Computed values

- the gas-phase addition RuOF4 + HF → Ru(OH)F5: ωB97X-D3(BJ) (remark: spin-contaminated) Δ‡S at 298 K and 1 bar (triplet path, vs. separated reactants) -124.4 J/(mol K), vibrational zero-point energy of the triplet transition state relative to that of the isolated reactants -5.8 kJ mol⁻¹
- the reaction Ni(CH2CHCH2)(Cp)* → Ni(CH2CHCH2)* + (Cp)* on Ni-terminated δ-Ni2Si(100) (axes b < a < c) precovered with 1.9 CH2CHCH2 per nm², 1.05 nm² cell: RPBE//rev-vdW-DF2 (remark: the layer rearranges into a higher form than its reference, and a lower one may exist; an adsorbate's ring lies on the surface, and has nearly left its metal; the reactant is unbound in this method, so this means little) E_a from the adsorbed reactant 0.15 eV
- alpha-gallium mononitride, Mn-O pair (Mn_Ga–O_N), ground-state configuration in each charge state: HSE06 (remark: the pair may not be bound; not checked against measurements) lowest eigenvalue of the elastic dipole tensor in charge state +2, with the Fermi level at the VBM (positive for lattice expansion) -4.0 eV, middle of the three eigenvalues of the elastic dipole P, charge state q = +2, Fermi level pinned at the VBM, P > 0 for expansion 2.2 eV, highest elastic dipole principal value for the defect with charge +2, Fermi level at the top of the valence band (expansion positive) 8.2 eV
- AlInP2 (P-4m2, tetragonal), F incorporated on the P sublattice (F_P): r2SCAN F–Al nearest-neighbour bond length for charge +2 1.78 Å, fluorine displacement from the lattice site in the +2 charge state 0.76 Å, F–Al nearest-neighbour bond length for charge 0 1.90 Å, fluorine displacement from the lattice site in the 0 charge state 1.16 Å, F–Al nearest-neighbour bond length for charge -1 1.79 Å, fluorine displacement from the lattice site in the -1 charge state 1.24 Å
- zincblende indium monoarsenide, Gd incorporated on the In sublattice (Gd_In), electrically neutral: r2SCAN off-center displacement of Gd 0.00 Å
- amorphous InGaO_x (In/Ga = 1/2), In atom (bonded to 6 O at 2.05 to 2.30 Å), sample 6, generated by quenching, no defect introduced: LAK on r2SCAN geometries (remark: such values missed their lab check, which had only other elements; a learned potential made the glass) C_Q(¹¹⁵In) -199 MHz
- gas-phase ligand exchange Ni(CH2CHCH2)Cp + SiF4 → NiCpF + SiF3CH2CHCH2: PBE0-D3(BJ)//ωB97X-D3(BJ) (remark: not checked against measurements) enthalpy of the transition state at 298 K relative to the separated reactants for step 1 of 2 on the triplet pathway 91.2 kJ mol⁻¹
- rutile TiO2 (P42/mnm), Os on Ti's site, net spin 2 μB at charge +2 and 3 μB at charge +1: DD-r2SCAN (remark: depends on the cell's size; such values missed their lab check) PL FWHM (0 K, electron capture, initial charge +2) 0.53 eV
- hydroxylated alpha-phase Al2O3 (0001) with 15.3 × 10¹⁴ bridging OH groups per cm², C atom (in a molecule with no bond to the surface; bonded to 2 H, C and Ru; one of 2 alike) of intact adsorbed tricarbonyl(2,3-dimethylbutadiene)ruthenium, coverage 0.73 × 10¹⁴ cm⁻²: HSE06 ΔSCF on r2SCAN+rVV10 geometries (remark: its lab check passed, but had no case like this) C 1s binding energy (referenced to the vacuum level of the adsorbate-free surface, calibrated to one measured line) 288.53 eV
- NiSi deposited by thermal ALD on Ni/Si-terminated NiSi(010) (axes b < a < c), Ni(CH2CHCH2)2 then Si2H6, doses: 10 Pa for 2 s then 100 Pa for 10 s, with 5 s purges: a mean-field microkinetic model on RPBE//rev-vdW-DF2 (worse than guessing on published processes) (remark: this model missed its lab check; growth from the precursor alone may be false; the precursor already loosens a ligand as it lands; the model has no sink for the precursor's carbon, so any that stays limits growth; saturation is unsure, as dense layers rebuild the surface; self-limited growth, with solid C favoured; the precursor alone deposits more if its residues can form a compound; the cycles swing, perhaps falsely, and their mean is taken) net growth per cycle (GPC) of Ni at 200 °C 0.93 atoms/nm², net growth per cycle (GPC) of Si at 200 °C 1.1 atoms/nm²
- gas-phase conversion of InF3 to In(SiHCl2)F2 via silylation by SiH2Cl2 with release of HF: PW6B95-D3(BJ)//ωB97X-D3(BJ) (remark: not checked against measurements) Δ_rH(298 K) -9.4 kJ mol⁻¹
- regular Si-N bond near the interface of Si3N4 on the polar faces of Al0.25Ga0.75N, 1.1 Å into the amorphous Si3N4 from interface 2, the N face, (000-1), of Al0.25Ga0.75N against Si3N4, total charge 0, reaction: among the atoms of Si-N + a free H atom, a step that forms N-H: RPBE (remark: one path at one site in one model; an end point may not be fully relaxed; the start is hardly a minimum; not checked against measurements) energy of the initial state relative to the neutral site alone and an isolated H atom -0.06 eV
- elementary step MoO2I2* → MoOI2* + O* on Al-covered Mo(110) with 14.3 preadsorbed Al atoms per nm², lateral cell area: 1.12 nm²: harmonic transition-state theory on RPBE//rev-vdW-DF2 (remark: may be too fast, as any rise to the separated fragments isn't counted) log10 of the reactive sticking probability at 300 °C 0.0
- fluorinated rutile GeO2(110), with 5.6 terminal F and 5.6 bridging F per nm², etch step *GeF + HF(g) → *GeF-F + H (on 1 O) (HF splitting its H-F bond), 1.07 nm² cell: HSE06-D3(BJ)//r2SCAN+rVV10 (remark: other bonds change too; sensitive to the slab's thickness) theoretical thin-slab band gap including surface states at the transition state 3.92 eV
- Zn_4 on clean Si(100)-p(2×2) with buckled dimers, minimum-energy configuration found, non-reacted with the surface: rev-vdW-DF2 (remark: the same calculation in r2SCAN+rVV10 missed its lab check) energy released per atom when isolated adatoms aggregate into the cluster (positive if exothermic) 0.04 eV, ΔE per atom relative to bulk metal -0.01 eV, E_b = (E_slab + n E_atom − E_cluster/slab)/n 1.12 eV, splitting energy into 2-atom + 2-atom adsorbed clusters 0.14 eV
- thermal ALD of Cu on Cu(111) from Cu(P(CH3)3)Cp, then O2, then NH3, doses: 10 Pa for 2 s then 100 Pa for 10 s then 100 Pa for 10 s, with 5 s purges: a mean-field microkinetic model on r2SCAN+rVV10//rev-vdW-DF2 (worse than guessing on published processes) (remark: this model missed its lab check; the precursor already loosens a ligand as it lands; the model has no sink for the precursor's carbon, so any that stays limits growth; saturation is unsure, as dense layers rebuild the surface) ALD window lower temperature limit, 50–400 °C scan 350 °C
- amorphous In-Ga-Zn oxide (In:Ga:Zn = 2:3:1), In atom (bonded to 5 O; 3.81 Å from the defect) at interstitial H (charge +1; as a hydroxyl; nearest metals Ga at 2.3 Å, Zn at 2.5 Å, In at 2.6 Å, Ga at 3.0 Å and In at 3.2 Å): r2SCAN (remark: such values missed their lab check, which had only other elements; a learned potential made the glass) C_Q(¹¹⁵In) 299 MHz, electric field gradient asymmetry parameter 0.63
- the aqueous cleavage of the Si-N bond of Si(NH2)(OH)2-NH2 (a cluster model of silicon nitride) by F⁻ with NH4⁺, 3 further explicit waters, etchant at 1 mol/L, its parts already together, associative path: r2SCAN-D4/SMD//B3LYP-D4 (remark: this method missed its lab check; in ωB97M-V/SMD it lies below a neighboring minimum, so is no barrier from that side) Gibbs free energy of the second transition state (H transfer) relative to the separated reactants at 25 °C 16.5 kJ mol⁻¹
- the reaction HCHO* → HCO* + H* on Rh(111) precovered with 1.9 (EtCp) per nm², 1.57 nm² cell: r2SCAN+rVV10//rev-vdW-DF2 (remark: the same calculation in rev-vdW-DF2 missed its lab check on clean surfaces' barriers; the slab's lower magnetic state isn't used) E_a from the adsorbed reactant 0.06 eV, reverse barrier referenced to the products adsorbed separately 0.79 eV
- TiSi (titanium monosilicide) (Pnma, orthorhombic), Ag diffusing by the vacancy mechanism, on the Si site, paired with a V_Si, axes b < c < a: PBEsol on r2SCAN geometries (remark: the same calculation in r2SCAN missed its lab check; an upper bound) activation energy of diffusion at a fixed vacancy concentration 2.86 eV
- Pbca-Hf0.5Zr0.5O2 (antipolar orthorhombic polymorph), polar-phase (011) in-plane lattice, ε_∥ = +1%, this phase in its lowest-energy epitaxial orientation, single quasirandom Hf16Zr16O64 supercell: r2SCAN+rVV10 (remark: not checked against measurements) ΔE relative to the polar Pca2_1 film -11.7 meV per formula unit
- the reaction Si3H8* → SiH3SiHSiH3* + H* on Si-terminated Mo3Si(110) precovered with 3.7 PF3 per nm², 1.35 nm² cell: r2SCAN+rVV10//rev-vdW-DF2 (remark: the same calculation in rev-vdW-DF2 missed its lab check on clean surfaces' barriers; the layer rearranges into a higher form than its reference, and a lower one may exist; the barrier may be too high, as the path starts above the reactants' lowest state) E_a from the adsorbed reactant 0.86 eV, reverse barrier referenced to the products adsorbed separately 0.90 eV
- wurtzite GaN co-doped with Zn (12.5% of cation sites) and W (4.17% of cation sites), stress-free, single Ga40Zn6W2N48 special quasirandom structure, collective polarization reversal through the hexagonal-BN-like intermediate: r2SCAN+rVV10 average anion displacement relative to the cations 1.269 Å, average effective charge carried by an anion during switching -2.99 e
- alpha-quartz silicon(IV) oxide (P3_221, trigonal), Sn-Na pair (Sn_Si–Na_i), charge 0, spin 1/2, about C1 symmetry, nucleus: O with 1 Si at 1.60 Å, 1 Sn at 2.05 Å and 1 Na at 2.42 Å, 2.05 Å from the atom with the most spin: DD-PBE0 on HSE06 geometries isotropic ¹⁷O hyperfine constant A_iso -104 MHz, axial component of the ¹⁷O hyperfine tensor, (A∥ − A_iso)/2 -27.3 MHz, ¹⁷O quadrupolar coupling constant C_Q 4.07 MHz, N↑ − N↓ in the atom's Voronoi cell 0.162 electrons
- bare Ir(111) slab, C atom (bonded to H and 2 C, and to Ir of the surface; C-C 1.48 to 1.51 Å, C-surface Ir 2.10 Å; one of 2 alike) of intact adsorbed (1,3-cyclohexadiene)(methylcyclopentadienyl)iridium, coverage 0.98 × 10¹⁴ cm⁻²: r2SCAN+rVV10 (remark: partly dissociated, with a bond stretched by over 18%) d_C-H 1.09 Å, z coordinate relative to the highest non-hydrogen atom of the slab without adsorbate 2.1 Å
- gaseous Co(acac)(C2H4)⁺, quartet, cation of: (acetylacetonato)(ethylene)cobalt: ωB97X-D3(BJ) Co–O distance (center to ligand) 1.854 Å, shortest central atom–ligand distance d(Co–C) 2.221 Å, maximum centre-to-ligand Co–C distance 2.267 Å, smallest C2H4-Co-O angle 127 degrees, largest C2H4-Co-O angle 129 degrees, θ(O–Co–O) 99 degrees
- elementary step CH3CH2I* → CH2CH2I* + H* on Cl-covered Ru(0001) with 5.9 preadsorbed Cl atoms per nm², lateral cell area: 1.02 nm²: harmonic transition-state theory on rev-vdW-DF2 (remark: this method missed its lab check on clean surfaces' barriers; the barrier may be too high, as the path starts above the reactants' lowest state; any barrier to entering the layer is left out) log10 of the reactive sticking probability at 300 °C, assuming no blocking by the layer -3.5
- InGaZnO4 (R3m) with Ti on 4% of the In sites (4.9×10²⁰ cm⁻³), crystal with Ga and Zn in separate layers, periodic array of neutral dopants, at the undoped r2SCAN lattice, no spin-orbit coupling: r2SCAN (remark: not checked against measurements) E_F relative to the CB edge (undoped host, equal number of excess electrons, jellium countercharge) 0.789 eV
- monoclinic zirconium(IV) oxide (P2_1/c, monoclinic), Mg-Nb pair (Mg_Zr–Nb_Zr), charge -2, spin 1/2, about C1 symmetry, nucleus: O with 1 Nb at 2.01 Å and 2 Zr at 2.09 to 2.14 Å, 2.01 Å from the atom with the most spin: DD-PBE0 on HSE06 geometries isotropic ¹⁷O hyperfine constant A_iso 3.56 MHz, axial component of the ¹⁷O hyperfine tensor, (A∥ − A_iso)/2 -3.31 MHz, N↑ − N↓ in the atom's Voronoi cell 0.027 electrons
- W (Im-3m), solute Sn on the (110) surface, unreconstructed, with the step along [1-11], on the vicinal (5 4 -1) surface with terraces 11.6 Å wide, one Sn per 8.2 Å of step, relative to Sn in place of a top-layer W atom in the terrace's middle: r2SCAN+rVV10 on rescaled PBEsol geometries (remark: not checked against measurements) substitutional site energy at a step-edge W position -0.50 eV, site energy as a step-attached adatom (extra W atom referenced to the bulk) -0.46 eV, relative energy of the adatom-on-terrace configuration (additional W atom taken at the bulk energy per atom) 0.30 eV
- CdF2(111), reaction Cd* + 2 F* + H(Me2amd)(g) → Cd vacancy + CdF(Me2amd)(g) + HF(g) (Me2amd = N,N'-dimethylacetamidinate) at a top Cd atom (originally bonded to 7 F), 1.50 nm² cell: RPBE//r2SCAN+rVV10 (remark: r2SCAN+rVV10 missed its lab check on which materials etch) net reaction energy per atom removed 2.46 eV
- fluorinated (-111) facet of m-HfO2 carrying 18.3 F per nm², one impact of a neutral 25 eV Cl atom, θ = 0° from the surface normal, impact parameter b = 1.14 Å (F, height 1.0 Å) and 1.30 Å (Hf, depth 0.5 Å), T_slab = 0 K, depth = 0 at the topmost host atom, negative above: r2SCAN molecular dynamics (remark: one trajectory, not a mean) projectile depth in the 35.4 fs snapshot -0.59 Å, projectile depth in the 41.6 fs snapshot -0.36 Å, projectile depth in the 74.3 fs snapshot -0.55 Å, projectile depth in the 106.4 fs snapshot -1.56 Å, projectile depth in the 152.2 fs snapshot -2.68 Å, projectile depth in the 211.3 fs snapshot -3.66 Å